Q: What does HSE06@PBE give for CuPt-ordered InGaP2 (R3m) (at 0.5 GPa)?
A: The theoretical smallest direct gap is 1.491 eV.
As measured, InGaP2 (R3m) at ambient pressure has a band gap of 1.8 eV (spontaneously ordered sample, approximate value).